First-principles data

tetragonal Tl₂MnSiSe₄ (I4̄2m, no. 121), neutral Tl(Si) center, 32-site supercell by TASK (remark: not the ground state) → total magnetization of the cell 19 μB, largest local magnetic moment (spin contribution) 4.464 μB
rhombohedral NiCr₂TiO₆ (R3, no. 146), Bi(Ti) center, site fraction 1/4 by AM05 → total magnetization of the cell 15 μB, largest local magnetic moment (spin contribution) 2.635 μB
Fe2GaAl (P4/mmm), neutral Al vacancy, 32-atom cell by r2SCAN meta-GGA (remark: doubtful) → total magnetization of the cell 30.34 μB
tetragonal YCu₂BiO₂Se₂ (P4mm, no. 99), P(Se) center (site 1 of 2), site fraction 1/8 by r²SCAN+D3(BJ) (remark: doubtful) → total magnetization of the cell 0.333 μB, largest local magnetic moment (spin contribution) 0.062 μB
Ruddlesden-Popper dibarium stannate, Cu(Sn) center, site fraction 1/5 by r2SCAN meta-GGA → total magnetization of the cell 1 μB, largest local magnetic moment (spin contribution) 0.481 μB
tetragonal Ga₂S₂Te (I4₁md, no. 109), Ca(Ga) center, 6.25% Ca-doped by r2SCAN meta-GGA → total magnetization of the cell 1 μB, largest local magnetic moment (spin contribution) 0.361 μB
triclinic NaAuI₄O₁₂ (P1, no. 1), Zr(I) center (site 2 of 4), site fraction 1/8 by r²SCAN+D3(BJ)-ATM → total magnetization of the cell 1 μB, largest local magnetic moment (spin contribution) 0.287 μB
ZrSn₄S₁₀, P(S) center (site 2 of 5) in a sheet, site fraction 1/20 by PBEsol+SOC → total magnetization of the cell 1 μB, largest local magnetic moment (spin contribution) 0.298 μB, largest orbital moment magnitude on any atom 0.001 μB